amorphous In-Ga-O with In:Ga = 1:1, O atom (bonded to 3 In and 1 Ga; 3.95 Å from the defect) at an O vacancy (charge +2; the missing O was bonded to 3 In; nearest metals In at 2.7 Å, In at 2.7 Å, Ga at 2.8 Å, In at 2.9 Å and In at 3.2 Å); LAK on r²SCAN geometries (remark: such values missed their lab check; a learned potential made the glass; the sign means little, as η is near 1); ¹⁷O quadrupolar coupling constant C_Q: -1.70 MHz
a C dangling bond (backed by three Si) with Al in place of the C near the interface of SiO2 on the polar faces of 4H-SiC, 0.9 Å into the 4H-SiC from interface 2, the C face, (000-1), of 4H-SiC against SiO2; HSE06 (remark: one site in one model; its depth differs with its charge; this method missed its lab check); isotropic Si-29 hyperfine coupling constant of the atom with the largest spin density, charge state +1: -466.1 MHz
Rh(111) (clean surface), ordered monolayer of the carboxylic acid C12H22O2 (R-COOH → RCOO* + ½ H2, R = undec-10-enyl); rev-vdW-DF2 (remark: this kind of calculation missed its lab check); SAM packing density with the lowest energy per adsorbate (4.02 vs 4.6 vs 5.36): 4.60 molecules/nm²
α-Al₂O₃, Mo_Al defect, charge 0, spin 3/2, about C3 symmetry, nucleus: Mo with 6 O at 2.03 to 2.08 Å, part of the defect and with the most spin; HSE06; net spin within the atom's Voronoi cell: 2.380 electrons; net s-electron spin within the atom's projector augmented-wave sphere: 0.009 electrons; d-orbital spin population in the atom's PAW sphere: 2.151 electrons; f-orbital spin population in the atom's PAW sphere: 0.002 electrons
cubic Sc₂O₃ (space group Ia3̄, #206), Zr_Sc defect, on Sc bonded to 6 O at 2.12 Å on average, magnetization 1 μB per cell at charge 0 and 0 μB per cell at charge -1; HISS (remark: one charge is never the lowest (negative U); this method missed its lab check); trap level E_t − E_v (−/0): 5.96 eV; trap depth E_c − E_t (−/0): 0.69 eV
amorphous Ga-Zn-O with Ga:Zn = 1:1, O atom (bonded to 3 Ga; 3.06 Å from the defect) at an O vacancy with one H 2.8 Å away (charge -1; as H on metal; the missing O was bonded to 2 Ga and 1 Zn; the metals nearest to the vacant site are Ga at 1.5 Å, Zn at 1.9 Å, Ga at 2.1 Å, Zn at 3.3 Å and Ga at 3.4 Å); r2SCAN (remark: not checked against measurements; a learned potential made the glass; metals trap two of the electrons; without the cell's charged background, about 0.2 eV higher per unit of positive charge; with the core hole its sign may differ); initial-state contribution to the O 1s binding energy shift from the average over O atoms in the defect-free film: -0.03 eV; defect-induced initial-state shift in the O 1s binding energy of the same atom: -0.90 eV
m-ZrO₂, (Ga_Zr–Ga_Zr) defect complex, charge -1, spin 1/2, about C1 symmetry, nucleus: O with 1 Ga at 1.91 Å and 2 Zr at 2.17 to 2.22 Å, 2.5 Å from the atom with the most spin; r²SCAN on HSE06 geometries (remark: this charge is never the stable one); ¹⁷O quadrupolar coupling constant C_Q: -3.69 MHz; net spin within the atom's Voronoi cell: 0.148 electrons
a shorted capacitor of wurtzite Al0.67Sc0.33N (0001) between Ti-ended TiN(111) electrodes, 8 cation planes thick, ordered alloy with zigzag chains of the rarer cation, rock-salt TiN strained to fit the film, single domain, with Mg in place of all the outermost cations at its top interface, polarized toward the top interface; PBEsol on r²SCAN+rVV10 geometries (remark: not checked against measurements; the electrode is strained by up to 5.6%; an interface reacted); E_z in the film (+z along the out-of-plane polarization): 3.1 MV/cm
nitrogen vacancy (V_N) in the vicinity of the SiO₂/GaN(11̄00) interface, 0.5 Å deep in GaN from interface 1, site coordinated by 3 Ga and 1 Si; TASK (remark: one site in one model; a metastable level in HSE06; includes a wider rearrangement of the stack; the same calculation in HSE06 missed its lab check); defect transition level (+2/+1) above E_V of GaN: 0.94 eV
hexagonal La₂O₃ (space group P3̄m1, #164), Co_La defect, charge +1, spin 5/2, about C3v symmetry, nucleus: Co with 4 O at 1.79 to 1.84 Å, part of the defect and with the most spin; HSE06; net spin within the atom's Voronoi cell: 3.239 electrons; net s-electron spin within the atom's projector augmented-wave sphere: -0.009 electrons; integrated p spin density inside the atomic PAW sphere: 0.069 electrons; d-orbital spin population in the atom's PAW sphere: 3.129 electrons
the gas-phase ligand exchange SiH(N(CH3)2)3 + Zn(C2H5)2 → SiH(CH2CH3)(N(CH3)2)2 + Zn(N(CH3)2)(C2H5); transition-state theory with Eckart tunneling on PBE0-D3(BJ)//ωB97X-D3(BJ) (remark: not checked against measurements); log10(k_∞/cm³ molecule⁻¹ s⁻¹) at 100 °C: -29.6; log10(k_∞/cm³ molecule⁻¹ s⁻¹) at 200 °C: -27.0; log10(k_∞/cm³ molecule⁻¹ s⁻¹) at 300 °C: -25.2; log10(k_∞/cm³ molecule⁻¹ s⁻¹) at 400 °C: -24.0
hexagonal GaN, (v_Ga–Cd_Ga) defect complex, total magnetic moment 0 μB for q = 0 and 1 μB for q = -1, metastable configuration at q = -1; HSE06 + one-dimensional multiphonon theory (remark: the same atoms are lower as another defect; depends on where the coupling is taken; such values missed their lab check badly, and real capture can be far faster); direct multiphonon-emission cross section for conduction-band electron capture at 300 K, q = 0: 3.1e-16 cm²; direct multiphonon-emission cross section for conduction-band electron capture at 150 K, q = 0: 3.4e-16 cm²; direct multiphonon-emission cross section for conduction-band electron capture at 450 K, q = 0: 3e-16 cm²; electron trapping coefficient at 300 K via direct multiphonon emission, trap charge state 0 prior to capture: 8.2e-09 cm³/s; apparent activation energy for thermally activated electron capture, from σ_n(T) near 300 K, capture at charge 0: 0.00 eV
diamond(111), with one H on each top C atom, band of the C-H stretch of CH bonded to three C (5 modes per cell) at the reacting site before the step C-H* + Hf(NMe2)4 → C-Hf(NMe2)3* + HNMe2, 0.9 nm² cell; r²SCAN+rVV10; intensity-weighted mean harmonic frequency: 2929 cm-1; fundamental frequency in the Morse oscillator model: 2793 cm-1; harmonic wavenumber with deuterium substituted for hydrogen: 2154 cm-1
reaction Ir(C2H4)2Cp(g) + 2 H2(g) → Ir(s) + 5/6 CpH(g) + 11/6 C2H4(g) + 7/6 CH4(g); RPBE//rev-vdW-DF2 (remark: this method missed its lab check, putting depositions too far uphill); reaction energy (electronic): -1.82 eV; ΔG_rxn (200 °C, each gas at 1 bar): -2.49 eV; ΔG_rxn (300 °C, each gas at 1 bar): -2.66 eV; ΔG_rxn (400 °C, each gas at 1 bar): -2.83 eV
O monovacancy close to the am-Al₂O₃/beta-Ga₂O₃(2̄01) heterointerface, 1.1 Å into the amorphous Al2O3 from interface 1, at a site bonded to 3 Al, Fermi level at the VBM of β-Ga2O3, against O2 molecules; HISS (remark: one site in one model; not checked against measurements); ΔH_f (q = +1): 2.91 eV; ΔH_f (q = 0): 7.03 eV
a-In–Ga–Zn–O with cation ratio In:Ga:Zn = 2:3:1, O atom (bonded to 1 In, 1 Ga and 2 Zn; 3.31 Å from the defect) at interstitial H (charge +1; as a hydroxyl; nearest metals Ga at 2.6 Å, Zn at 2.6 Å, In at 2.7 Å, In at 2.7 Å and In at 2.7 Å); r2SCAN (remark: such values missed their lab check; a learned potential made the glass; the structure isn't a minimum in HSE06; includes a lasting rearrangement of the glass); ¹⁷O quadrupolar coupling constant C_Q: -4.44 MHz; electric-field-gradient (EFG) asymmetry η: 0.39